DFT results

gas-phase reaction AlH(CH3)F → Al(CH3) + HF by transition-state theory on r²SCAN-D4//PBE0-D3(BJ) with Lindemann falloff (remark: the same calculation in ωB97M-V missed its lab check on main-group rates; the saddle lies below the separated products) -> log10 of the rate constant in s⁻¹ (300 °C, in 100 Pa of N2) -15.6
the aqueous cleavage of the Si-Si bond of Si(SiH3)2(OH)-SiH3 (a cluster model of silicon) by F⁻, no further explicit waters, etchant at 1 mol/L, associative path by ωB97M-V/SMD//B3LYP-D4 (remark: this method missed its lab check; the change with temperature is unreliable; with so few waters the separated reactants lie too high, so the etchant seems too reactive) -> Gibbs energy barrier at 80 °C (largest rise from the reactants or any minimum reached first) 27.7 kJ/mol, log10 of the Eyring rate per bond in s⁻¹ (80 °C, 1 mol/L of etchant) 8.8
gas-phase dissociative ionization e⁻ + SeHPh → SeH + Ph⁺ + 2 e⁻ by ωB97M-V//ωB97X-D3(BJ) (remark: not checked against measurements) -> thermochemical threshold energy at 0 K 11.21 eV
gas-phase reaction GaH3(NH3) → GaH3 + NH3 by ωB97M-V//PBE0-D3(BJ) (remark: this method missed its lab check) -> bond dissociation enthalpy at 298 K 81.4 kJ/mol, Gibbs energy of reaction at 298 K and 1 bar 43 kJ/mol, Gibbs energy of reaction at 500 K and 1 bar 18 kJ/mol, Gibbs energy of reaction at 700 K and 1 bar -8 kJ/mol
Pca2₁ ZrO2, (001) film with εxx = εyy = +1% in the film plane, monodomain, index 1 for the long axis, index 3 for the polarization direction relative to fluorite by r²SCAN (remark: not checked against measurements) -> piezoelectric constant e33 -1.83 C/m², piezoelectric constant e31 -2.60 C/m², piezoelectric constant e32 -2.04 C/m², piezoelectric constant e15 -0.45 C/m², piezoelectric constant e24 0.66 C/m²
GaF3(01-12) plus one GaF3 unit, reaction Ga* + 3 F* + 3 SiCl4(g) → GaCl3(g) + 3 SiFCl3(g) at the added Ga atom (originally bonded to 6 F), simulation cell with a 2.01 nm² cross-section parallel to the surface by HSE06-D3(BJ)//r²SCAN+rVV10 (remark: r2SCAN+rVV10 missed its lab check on which materials etch) -> overall reaction energy per atom removed -0.16 eV
reaction Ru(C2H5)(Cp)* → Ru(C2H5)* + (Cp)* on Ru(10-15) by rev-vdW-DF2 -> Ru-C distance in the transition state (breaking bond) 2.63 Å, magnitude of the transition state's imaginary frequency (rigid slab) 66 cm-1, net Bader charge on the adsorbate in the transition state -0.57 e, zero-point correction to the forward barrier -0.06 eV
pseudomorphic Ru overlayer on Ni(110) by RPBE (remark: the same calculation in r2SCAN+rVV10 missed its lab check on wetting; the program warned about an electronic state) -> energy per atom to add monolayer 1 from the unstrained bulk metal (negative if it wets) 0.67 eV, energy per atom to add monolayer 2 from the unstrained bulk metal 0.30 eV, energy per atom to add monolayer 3 from the unstrained bulk metal 0.54 eV, change in surface energy from the first monolayer, against the bulk metal 1.21 J/m², binding energy per atom of the first monolayer against free atoms (positive if bound) 5.30 eV, energy per atom to bury the first monolayer under the substrate's top layer -0.32 eV
RhAl (space group Pm-3m), F bound to the Al vacancy by RPBE on rescaled r²SCAN geometries (remark: not checked against measurements) -> log10 of the vacancies per host atom needed to trap half of the F (100 °C) -21.4, log10 of the vacancies per host atom needed to trap half of the F (400 °C) -12.3, log10 of the vacancies per host atom needed to trap half of the F (800 °C) -8.1
gas-phase protolysis Ni(acac)2 + HCl → Ni(acac)Cl + Hacac, Hacac: acetylacetone (enol), acac: acetylacetonate by ωB97X-D3(BJ) (remark: a ground state's spin is unsure) -> reaction entropy at 298 K and 1 bar 44.6 J/(mol K), zero-point contribution to the reaction enthalpy 11.6 kJ/mol
interstitial hydrogen in amorphous indium gallium zinc oxide (In:Ga:Zn = 10:1:1) by r²SCAN (remark: a learned potential made the glass; the activation energy is too high, to judge by measurements) -> standard deviation over samples of the long-range migration barrier from the deepest site (charge +1) 0.15 eV
COF2 + F channel of gas-phase CF3O dissociation, parent molecule: trifluoromethoxy radical by r²SCAN-D4//ωB97X-D3(BJ) (remark: not checked against measurements) -> bond dissociation energy at 0 K 1.23 eV
vacuum-separated Hf0.5Zr0.5O2 (101) slab containing 6 cation planes and constructed from the tetragonal structure (space group P42/nmc), indexed on a 3.6 × 3.6 × 5.2 Å cell, Hf and Zr in alternate planes, bare, doped with 1 Si for Hf per 45 Å² cell, dopants in the second cation layer by r²SCAN+rVV10 (remark: this method missed its lab check) -> segregation energy from the film's middle (negative if favorable) -0.040 eV per Si
interstitial O at the (101) twin boundary in C54 TiSi2, 1.24 solute atoms per nm², with a the shortest axis and c the longest by r²SCAN -> shortest O-Si distance 1.67 Å, Bader charge of the O solute -1.75 e, expansion normal to the boundary, relative to the clean one 0.09 Å
amorphous indium zinc oxide with an atomic In:Zn ratio of 1:5, O atom (bonded to 1 In and 3 Zn at 1.93 to 2.26 Å), non-defective cell, melt-quench realization 1 by r²SCAN (remark: such values missed their lab check; a learned potential made the glass; the sign means little, as η is near 1) -> quadrupole coupling C_Q of ¹⁷O -0.78 MHz, field-gradient asymmetry η 0.97
CoSi (space group P213), random distribution of P on the Si sublattice, concentration 24% on the silicon sublattice, 12.0 per 100 sites overall by r²SCAN on PBEsol geometries -> density of states at the Fermi level 0.50 states/(eV atom)
2×1-reconstructed Si(100) with both atoms of each dimer terminated by one H apiece, reaction Si-H* + Hacac → Si-acac* + H2 (Hacac = acetylacetone (enol)), in-plane cell area 1.18 nm², pressure of the gas 10 Pa by transition-state theory on rev-vdW-DF2//r²SCAN+rVV10 (remark: not checked against measurements) -> log10 of the rate constant of desorption of the gaseous product in s⁻¹ (250 °C) 12.5
the gas-phase dissociation MoCl2(NCMe)⁺ (rearranged) → MoCl(NCMe) + Cl⁺, NCMe: acetonitrile by ωB97M-V//ωB97X-D3(BJ) (remark: not checked against measurements; a ground state's spin is unsure) -> dissociation energy at 0 K 9.80 eV
interfacial Ti in the Cu(111)/Ta-TaN(0001) coincidence interface (Ta-terminated TaN, WC structure type), one impurity atom per 0.66 nm², near-coincidence match of 4:3 surface cells, in-plane rotation 30°, misfit accommodated by straining TaN -0.6% and -0.6% by r²SCAN (remark: this method missed its lab check; an idealized interface, with no sites tried inside the TaN; the host has moments that may be an artifact; the conductor would break within itself first) -> Rice-Wang change in the work of separation per solute atom (negative if embrittling) (solute on the TaN fracture surface) -0.03 eV, change in the work of separation per area (solute on the TaN fracture surface) -0.01 J/m²
bare TiN(100), S atom (bonded to 2 H, and to Ti of the surface) of intact adsorbed H2S, coverage 0.86 per nm² by PBEsol ΔSCF on r²SCAN+rVV10 geometries (remark: not checked against measurements) -> core-level S 2p3/2 binding-energy shift (relative to S bonded to 2 H in gaseous H2S, after adding the adsorbate-free surface's work function) -2.73 eV
amorphous Al2O3 with 7.2 OH per 100 Å² of surface, reaction MoCl5 → MoCl4* + Cl* at a full inhibitor layer of methanesulfonic acid (bound by MeSO3H + OH* → CH3SO3* + H2O; 3.6 per nm²), less one molecule per cell,, cell footprint 1.11 nm² by HSE06-D3(BJ)//r²SCAN+rVV10 (remark: not checked against measurements; one patch of a glass that a learned potential made; the slab has a lower form) -> reaction energy (from the separated reactants to the adsorbed products) -1.84 eV
InGaZnO4 with an amorphous structure, In atom (bonded to 5 O; to 6 O without the defect; 2.19 Å from the defect) at an O vacancy (charge +2; the missing O was bonded to 3 In and 1 Zn; nearest metals Zn at 1.7 Å, In at 2.2 Å, In at 2.3 Å, Ga at 3.1 Å and Ga at 3.3 Å) by r²SCAN (remark: such values missed their lab check, which had only other elements; a learned potential made the glass; includes a lasting rearrangement of the glass; the sign means little, as η is near 1) -> quadrupole coupling C_Q of ¹¹⁵In 228 MHz, field-gradient asymmetry η 0.99
[Cu(C3H4N2)2]⁺ in aqueous solution, linear, singlet, ligand bound by 2 ring N, protonated at ring N ×2; ligand, in any protonation state: imidazole by B3LYP-D4/C-PCM with no outer waters -> bond length from Cu to the ligand's ring N 1.889 Å
a (001) superlattice of rock-salt MgO and BeO, 2 and 1 cation planes in turn, stress-free, space group Cc by DD-PBE0 on r²SCAN+rVV10 geometries (remark: not checked against measurements; the rock-salt cell is probably only metastable; functionals give different forms of the rock-salt cell; functionals give different space groups) -> computed band gap 7.8 eV